Calculated properties

Crystal & Case & Functional & Remark & Trap energy E$_{T}$ − E$_{V}$ for the +3/+2 transition, with respect to the In$_{0.5}$Ga$_{0.5}$As valence band [eV] & Trap energy E$_{T}$ − E$_{V}$ for the +3/+1 transition, with respect to the In$_{0.5}$Ga$_{0.5}$As valence band [eV] & Trap energy E$_{T}$ − E$_{V}$ for the +2/+1 transition, with respect to the In$_{0.5}$Ga$_{0.5}$As valence band [eV] & Trap energy E$_{T}$ − E$_{V}$ for the +1/-3 transition, with respect to the In$_{0.5}$Ga$_{0.5}$As valence band [eV] \\
\hline
V_Ga near the interface of an Al$_{2}$O$_{3}$ layer on the As-terminated In$_{0.5}$Ga$_{0.5}$As(001) surface & IF 1, upper As-terminated (001) In$_{0.5}$Ga$_{0.5}$As face against Al$_{2}$O$_{3}$, depth 5.4 Å in In$_{0.5}$Ga$_{0.5}$As, NN: 4 As & r2SCAN meta-GGA & one site in one model; one charge is only metastable; the defect moves or rebonds away from this site; the same calculation in HSE06 missed its lab check & -0.12 & -0.31 & -0.50 & 0.34 \\